{"formula": "Mn₃Fe₃Te₂O₁₆", "sg": "P1", "xc": "r2SCAN+U shifted to the HSE06 gap", "theoretical absorption edge offset above Eg [eV]": 0.35, "lowest photon energy with direct absorption coefficient α_dir ≥ 10 μm⁻¹ [eV]": 3.69, "α at 589 nm (direct transitions only) [per μm]": 0.00, "ideal solar cell efficiency for a 0.5 μm thick absorber with direct absorption only [%]": 12.2}
{"formula": "Na3CeI4Br2", "sg": "C2", "xc": "r2SCAN+U", "energy above the convex hull [meV atom⁻¹]": 16, "crystal density [g/cm3]": 3.84}